tetragonal YbFe2Ge2 (space group I4/mmm), antiferromagnetic order between adjacent (001) planes / BLYP (remark: 4f moments left out) / maximum local spin moment: 1.693 Bohr magnetons
rhombohedral Mg2MoInO6 (space group R3) / MS1 / maximum local spin moment: 0.856 Bohr magnetons